{"compound": "NbV2Sn6", "space_group": "No. 21", "method": "r2SCAN", "density of states within about 0.2 eV of the Fermi energy [states/eV per atom]": 0.275, "spin polarization around the Fermi energy [%]": -61.39, "maximum spin magnetic moment on a single atom [Bohr magnetons]": 1.757}